Computed values

With rev-vdW-DF2, we obtain for subsurface interstitial S under the stepped Rh(211) surface (1.4 S atoms/nm², most stable site up to 2.15 Å deep) (remark: a host atom moved far off its site) a vibrational frequency of S in the fixed host (lowest of three modes) of 290 cm⁻¹, a vibrational frequency of S in the fixed host (middle of three modes) of 291 cm⁻¹ and a vibrational frequency of S in the fixed host (highest of three modes) of 441 cm⁻¹.

With rev-vdW-DF2, we obtain for subsurface interstitial S under the Si-terminated C49-TiSi2(021) surface (axes a < c < b, 1.2 S atoms/nm², most stable site up to 2.37 Å deep) (remark: the real surface would probably be partly covered by its own adatoms; a host atom moved far off its site; metastable, as a structure with a displaced host atom lies over 1 eV lower) a vibrational frequency of S in the fixed host (lowest of three modes) of 170 cm⁻¹, a vibrational frequency of S in the fixed host (middle of three modes) of 288 cm⁻¹ and a vibrational frequency of S in the fixed host (highest of three modes) of 407 cm⁻¹.